Within r2SCAN meta-GGA, the rhombohedral GST-124 (10-11) surface (7.5 Å thick layer) is found to have a work function of 5.03 eV.

Within PBE+D3(BJ), an atomically thin sheet of vulcanite (cupric telluride) in No. 59 (3L) is found to have a work function of 4.34 eV.

Within r2SCAN meta-GGA, the tetragonal RhLaSi3 (100) surface in No. 107 (12.7 Å thick layer) is found to have a work function of 3.86 eV.

Within r2SCAN meta-GGA, the tetragonal CoFe4 (110) surface in No. 87 (13.5 Å thick layer) is found to have a work function of 3.98 eV.